{"compound": "Ir(hfac)(CO)2 adsorbed on Ir(211) precovered with 7.7 NH per nm²", "system": "1.82 nm² cell, hfac: hexafluoroacetylacetonate", "method": "r2SCAN+rVV10//rev-vdW-DF2", "remark": "the same calculation in rev-vdW-DF2 missed its lab check on clean surfaces; an adsorbed state may be short-lived; it may split as it lands", "energy of adsorption (negative = exothermic) [eV]": -2.16}
{"compound": "CH3CH2OH(ads) on Ru(0001) (1.9 CH3C5H4/nm² preadsorbed)", "system": "supercell area of 1.59 nm²", "method": "RPBE//rev-vdW-DF2", "remark": "the same calculation in rev-vdW-DF2 missed its lab check on clean surfaces", "energy of adsorption (negative = exothermic) [eV]": 0.20}
{"compound": "H-precovered Rh(211) (11.2 H per nm²) with adsorbed RhCl(CO)2", "system": "supercell area of 1.07 nm²", "method": "RPBE//rev-vdW-DF2", "remark": "the same calculation in rev-vdW-DF2 missed its lab check on clean surfaces", "energy of adsorption (negative = exothermic) [eV]": -1.97}
{"compound": "octafluorocyclobutane adsorbed on fluorinated wurtzite ZnO(10-10), with 11.9 F per nm²", "system": "intact molecule, surface coverage 0.75 nm^-2", "method": "r2SCAN+rVV10", "remark": "not checked against measurements; the surface is metastable, as it has a lower form", "adsorption energy, defined as E(adsorbate/surface) − E(surface) − E(free adsorbate) [eV]": -0.58}
{"compound": "SiHCl3 adsorbed on Si-terminated PtSi(011) (axes b < a < c) precovered with 3.8 CH3 per nm²", "system": "1.58 nm² cell", "method": "rev-vdW-DF2", "remark": "this method missed its lab check on clean surfaces", "energy of adsorption (negative = exothermic) [eV]": -0.48, "adsorption energy relative to that on the clean surface (positive = destabilized) [eV]": -0.10}
{"compound": "NO adsorbed on an α-cristobalite SiO2(101) slab carrying 4.9 Si-CH3 per nm²", "system": "intact molecule, surface coverage 0.61 nm^-2", "method": "HSE06-D3//r2SCAN+rVV10", "remark": "not checked against measurements; at best metastable, as a reacted form is lower in r2SCAN+rVV10", "adsorption energy, defined as E(adsorbate/surface) − E(surface) − E(free adsorbate) [eV]": -0.14}
{"compound": "CO adsorbed on GaAs(110) with one OH on each top Ga and one H on each top As", "system": "intact molecule, surface coverage 0.74 nm^-2", "method": "rev-vdW-DF2//r2SCAN+rVV10", "remark": "not checked against measurements; the surface is metastable, as it has a lower form; at best metastable, as a reacted form is lower in r2SCAN+rVV10", "adsorption energy, defined as E(adsorbate/surface) − E(surface) − E(free adsorbate) [eV]": -0.18}
{"compound": "aniline adsorbed on fluorinated monoclinic ZrO2(001), with 7.5 bridging F per nm²", "system": "intact molecule, surface coverage 0.93 nm^-2", "method": "rev-vdW-DF2//r2SCAN+rVV10", "remark": "not checked against measurements", "adsorption energy, defined as E(adsorbate/surface) − E(surface) − E(free adsorbate) [eV]": -1.33}
{"compound": "N2O adsorbed on bare bixbyite Y2O3(111)", "system": "coverage 0.52 per nm², intact", "method": "ωB97M-V//r2SCAN+rVV10", "adsorption energy, defined as E(adsorbate/surface) − E(surface) − E(free adsorbate) [eV]": -0.64}
{"compound": "CH2NH on Al/Cu-terminated θ-CuAl2(101)", "method": "rev-vdW-DF2", "remark": "this method missed its lab check", "energy of adsorption (negative = exothermic) [eV]": -1.67, "formation energy E_f with respect to gaseous CH4, NH3 and H2 [eV]": 0.74}
{"compound": "SiH2I2 adsorbed on Ru/Si-terminated CsCl-type RuSi(110) precovered with 16.5 Ru per nm²", "system": "supercell area of 0.97 nm²", "method": "rev-vdW-DF2", "remark": "this method missed its lab check on clean surfaces; the program warned about an electronic state; an adsorbed state may be short-lived; it may split as it lands", "energy of adsorption (negative = exothermic) [eV]": -1.56}
{"compound": "Al(N(CH3)2)3 adsorbed on Al/Ni-terminated NiAl(110) precovered with 8.5 CO per nm²", "system": "supercell area of 1.64 nm²", "method": "rev-vdW-DF2", "remark": "this method missed its lab check on clean surfaces", "energy of adsorption (negative = exothermic) [eV]": -0.66}